{"formula": "ferroelectric o-phase (Pca21) Hf0.5Zr0.5O2 (001) layer between two grounded W (110) contacts", "case": "8 cation planes thick, ordered alloy, bcc W strained to fit the film, abrupt single-domain model, polarization counted from cubic fluorite, with Mo in place of all the outermost cations and 1 O added for each outermost cation at its top interface, polarized toward the top interface, planes counted from the interface that the polarization points away from", "xc": "r²SCAN+rVV10", "remark": "not checked against measurements", "out-of-plane polar shift between the cation and anion sublattices at cation layer 8 [Å]": 0.25}